Calculated properties

compound & symmetry & system & functional & calculated band gap [eV] \\
\hline
Sc2AsS & R-3m, #166 & (11-20) face, 7.5 Å film & HSE06 & 0.00 \\